According to HSE06, ordered Cs0.4Na0.2Li0.4Br (P1, no. 1) (Cm-ordered) has a calculated VBM–CBM gap of 5.44 eV.

According to HSE06, naldrettite (Pd2Sb) has a heat of formation of -0.66 eV atom⁻¹.

At the r2SCAN level, Zr2CoSi2 (C2/m) (-1.5% uniaxial strain along [001]) shows an electronic density of states near the Fermi level (within about 0.2 eV) of 0.666 states/eV per atom, an elastic strain energy of 2.940 meV atom⁻¹ and a uniaxial tensile stress (negative in compression) of -3.932 GPa.

At the PBEsol+U level, BaCeMn2O6 (P4/mmm, no. 123) shows a magnetization M of 0.78 μ_B/atom.

According to HSE06, BiAlH6 (Fm-3m, no. 225) (remark: doubtful: it includes the strain energy of another functional's geometry) has a heat of formation of 0.33 eV atom⁻¹.

At the optB88-vdW level, C12O12Ru4S4 (I-43m, no. 217) (3 GPa) shows a mean atomic volume of 14.1 A^3/atom.

At the r2SCAN level, Lu3O4Br (P4/mmm, no. 123) shows a heat of formation of -3.46 eV atom⁻¹.

At the SevenNet-0 (machine-learned potential) level, Ba2CaNbS6 (C2/m, no. 12) shows a heat of formation of -1.54 eV atom⁻¹.